{"formula": "OH-terminated α-cristobalite SiO2(101) with 4.9 single Si-OH groups per nm²", "case": "band of the bend of OH bonded to Si (mixed with the Si-O stretch of OH bonded to Si; motion of the slab's own bonds; the 4th highest in wavenumber of 6 such; one mode per cell) at the reacting site before the step Si-O-H* + HfCl4 → Si-O-HfCl3* + HCl (earlier: SiCl4 binds at O-H and loses Cl as HCl, then H2O replaces the grafted group's Cl with OH, releasing HCl (three times)), cell covering 1.6 square nanometres", "xc": "PBEsol", "remark": "not checked against measurements", "out-of-plane IR intensity per cell [km/mol]": 0.3}